DFT results

* In6 S1 Se3 Te2, sheet: PBEsol (remark: doubtful) ionization energy 5.74 eV
* cubic Al1 N1 (F-43m, no. 216), (110)-oriented surface, 9.3 Å film: PBE+D3(BJ) ionization energy 5.61 eV [experiment: Al1 N1 (P63mc): ionisation energy 9.5 eV (air-exposed epitaxial film, unchanged after sputter and anneal, synchrotron ARUPS)]
* monoclinic ordered MoS1.5Se0.5 (P21/m, no. 11), sheet, 2 layers: rev-vdW-DF2 ionization energy 5.91 eV
* tetragonal Cu1 In1 Te2 (P-4m2, no. 115), sheet, 3 layers: HSE06 ionization energy 4.84 eV
* rhombohedral Ag1 As1 Bi1 I1 (R3m, no. 160), (11-20)-oriented surface, 10.4 Å film: PBEsol (remark: doubtful: the cells may differ in a second way, such as a distortion that only some of them made, so their differences needn't come from the stated change) ionization energy 5.18 eV
* ordered GaSe0.5S0.5, sheet: r²SCAN (remark: doubtful) ionization energy 5.74 eV
* 4H-SnS2, sheet, 1 layer: PBE+D3(BJ) ionization energy 6.77 eV [experiment: SnS2 (P-3m1): ionisation energy 6.54 eV]
* CsCNS (Pnma), (100) surface, 4.0 Å film: r²SCAN ionization energy 6.07 eV
* B1 N1, Al_B center in a sheet, 1 in 16: r2SCAN+rVV10 (remark: doubtful) ionization energy 6.07 eV
* orthorhombic Cs1 O1 (Immm, no. 71), (010)-oriented surface, 12.7 Å film: PBEsol ionization energy 2.32 eV
* monoclinic Cd1 Cl4 Co1 (C2/m, no. 12), sheet, 2 layers: rev-vdW-DF2 ionization energy 6.64 eV
* Ge1 S2 Se6 Sn3, sheet: HSE06 (remark: doubtful) ionization energy 6.41 eV
* orthorhombic ordered PbS0.8Se0.2 (Immm, no. 71), (010)-oriented surface, 5.9 Å film: HSE06@PBE ionization energy 4.64 eV
* trigonal ordered ZnS0.5Se0.5 (P3m1, no. 156), (11-20)-oriented surface, 5.9 Å film: HSE06@PBE ionization energy 6.80 eV
* orthorhombic ordered SnS1.5Se0.5 (Pmc21, no. 26), sheet, 1 layer: PBE+D3(BJ) (remark: doubtful) ionization energy 6.40 eV
* alpha-SnO, sheet, 2 layers: LDA ionization energy 4.55 eV [experiment: SnO (P4/nmm): ionisation energy 4.65 eV (film, p-type, measured in air, photoelectron spectroscopy in air)]
* tetragonal F4 Pb1 (I4/mmm, no. 139), sheet, 3 layers: r2SCAN+rVV10 ionization energy 11.21 eV
* 2H-SiC, (11-20)-oriented surface, 6.2 Å film, hydrogen-capped: PBE+D3 ionization energy 5.30 eV
* In2GaAs3 (I-4m2), (100) surface, 8.4 Å film: PBE+D3(BJ) ionization energy 4.82 eV
* ordered Ga0.5Al0.5As, (11-20) film, about 8 Å thick ({110} on the underlying cubic axes): LDA ionization energy 5.39 eV
* monoclinic ordered Ge0.5Si0.5O2 (P21/c, no. 14), (001)-oriented surface, 9.4 Å film: PBE ionization energy 7.14 eV
* monoclinic ordered Sb2Se1.5Te1.5 (Pm, no. 6), sheet, 1 layer: PBEsol+D3 (remark: doubtful) ionization energy 5.31 eV
* rhombohedral Ga1 S1 (R-3m, no. 166), sheet, 3 layers: PBE0+D3(BJ)-ATM ionization energy 6.66 eV [experiment: Ga1 S1 (P63/mmc): ionisation energy 6.5 eV]
* tetragonal Al1 As2 Ga2 N1 (I-4m2, no. 119), (100)-oriented surface, 3.7 Å film: PBEsol ionization energy 4.84 eV
* Sc5InN6 (C2/m), (100) surface, 14.3 Å film: PBEsol ionization energy 3.48 eV
* rhombohedral ordered Ga0.5Al0.5Sb (R3m, no. 160), (11-20)-oriented surface, 8.7 Å film: LDA ionization energy 4.85 eV
* tetragonal Ca1 O6 Sr1 Ti2 (I-42m, no. 121), (100)-oriented surface, 8.2 Å film: PBE ionization energy 6.07 eV
* Zn3SO2 (Cmc21), (110) surface, 5.2 Å film: PBE ionization energy 6.27 eV
* cubic Na3Bi, (110)-oriented surface, 5.4 Å film: PBE ionization energy 3.16 eV
* orthorhombic ordered Ga0.8Al0.2P (Imm2, no. 44), (010)-oriented surface, 9.7 Å film: PBE ionization energy 5.45 eV
* TaWN2 (P3m1), (11-20) surface, 6.1 Å film: r²SCAN ionization energy 3.82 eV
* BiSb3Se2Te4, sheet: HSEsol ionization energy 5.32 eV